| Formula | Space group | Case | Method | Remark | Work function [eV] |
|---|---|---|---|---|---|
| MgZrNi2 | - | (010)-oriented slab, about 10 Å thick (on the ordered crystal's own axes) | BEEF-vdW | - | 3.96 |
| YCuAs2(100) surface | No. 139 | 5.8 Å film | GAM | - | 4.28 |
| Fe3Sn | - | (10-10)-oriented slab, about 9 Å thick | hybrid DFT (HSE06) | doubtful | 4.42 |
| Hf2Ni4ZnIn | - | (10-10)-oriented slab, about 7 Å thick, with Pd for the outermost Ni | DFT-PBEsol | - | 4.11 |